First-principles data

r2SCAN+D3(BJ) run on Cu2O3 (space group Fdd2), (010) surface, 14.9 Å film finished: surface energy = 1.63 J/m²
r2SCAN+SOC run on Mo6Nb(10-10) surface (space group R-3), 6.8 Å film (remark: doubtful: it includes the strain energy of another functional's geometry) finished: surface energy = 3.21 J/m²
HISS run on AgCa2(100) surface (space group I4/mmm), 3.7 Å film (remark: doubtful: it includes the strain energy of another functional's geometry) finished: surface energy = 0.69 J/m²
HISS run on Pd5V2(100) surface (space group C2/c), 12.1 Å film (remark: doubtful: it includes the strain energy of another functional's geometry) finished: surface energy = 1.37 J/m²
PBEsol+D3(BJ) run on B2PAs (space group I-42d), (110) surface, 6.6 Å film (remark: doubtful: it includes the strain energy of another functional's geometry) finished: surface energy = 2.37 J/m²
DFT-r2SCAN run on RhRu4(10-10) surface (space group P-3m1), 9.3 Å film finished: surface energy = 3.05 J/m²
DFT-PBEsol run on Pt2Rh2Ti3(001) surface (space group C2/m), 6.3 Å film finished: surface energy = 2.27 J/m²
DFT-PBEsol run on GaNiPt4(100) surface (space group Cmmm), 7.8 Å film finished: surface energy = 2.12 J/m²
r2SCAN+rVV10 run on MnCO3 (space group P2/c), (010) surface, 14.3 Å film (remark: not the ground state) finished: surface energy = 1.01 J/m²
DFT-r2SCAN run on CuRuYLa(110) surface (space group F-43m), 9.8 Å film finished: surface energy = 0.95 J/m²
AM05 run on Ni4Co2Zr(101) surface (space group I4/mmm), 7.3 Å film (remark: doubtful: it includes the strain energy of another functional's geometry) finished: surface energy = 2.94 J/m²
DFT-r2SCAN run on TaNb2C2 (space group R-3m), (11-20) surface, 7.8 Å film finished: surface energy = 3.33 J/m²
LDA+SOC run on Np(001) surface (space group Pnma), 5.9 Å film finished: surface energy = 2.97 J/m²
DFT (LDA) run on ordered K0.5Na0.5C(010) surface (space group Pnma), 5.4 Å film (remark: doubtful: it includes the strain energy of another functional's geometry) finished: surface energy = 0.43 J/m²
r2SCAN+SOC run on WTiSiGe3 (space group C2), (100) surface, 10.5 Å film (remark: doubtful: it includes the strain energy of another functional's geometry) finished: surface energy = 1.46 J/m²
HISS run on Ir2Lu5(001) surface (space group C2/c), 10.4 Å film (remark: doubtful: it includes the strain energy of another functional's geometry) finished: surface energy = 1.35 J/m²
DFT-PBEsol run on AlBa2LiS4(001) surface (space group P21/m), 15.6 Å film finished: surface energy = 0.55 J/m²
DFT-HSE06 run on Na3Ba3AsSb2 (space group P-62m), (10-10) surface, 14.4 Å film finished: surface energy = 0.59 J/m²
MACE-MPA-0+D3(BJ) (machine-learned potential) run on double perovskite PtZnLa2O6(010) surface, 5.7 Å film finished: surface energy = 1.44 J/m²
DFT-r2SCAN run on Au4Rh(100) surface (space group I4/m), 9.5 Å film finished: surface energy = 1.52 J/m²
r2SCAN+SOC run on WPt5 (space group Cmmm), (010) surface, 5.9 Å film (remark: doubtful: it includes the strain energy of another functional's geometry) finished: surface energy = 1.81 J/m²
PET-MAD-S 1.6+D3(BJ) (machine-learned potential) run on BiHgBaNa(110) surface (space group F-43m), 14.1 Å film finished: surface energy = 0.48 J/m²
AM05 run on KRbSb2S4(100) surface (space group C2), 11.4 Å film (remark: doubtful: it includes the strain energy of another functional's geometry) finished: surface energy = 0.24 J/m²
DFT-HSE06 run on Y5CS5(010) surface (space group C2/m), 8.1 Å film (remark: doubtful: it includes the strain energy of another functional's geometry) finished: surface energy = 0.62 J/m²